Computed values

r²SCAN ΔSCF on r²SCAN+rVV10 geometries predicts that a surface Al atom (bonded to 3 O, and to N of the adsorbate; 0.4 Å above the adsorbate-free surface's top heavy atom; Al-O 1.73 to 1.75 Å, Al-adsorbate N 1.94 Å) beside intact adsorbed Ta(NMe2)5 on clean α-Al2O3(0001) slab (coverage 0.73 per nm²) (remark: its lab check passed, but had no case like this; partly dissociated, with a bond stretched by over 18%; at best metastable, as a reacted form is lower) has a ΔBE(Al 2p3/2) vs. the substrate peak of -1.06 eV, an initial-state Al 2p3/2 chemical shift referenced to the substrate signal of -1.19 eV and a ΔBE_final(Al 2p3/2) vs. substrate peak of 0.13 eV.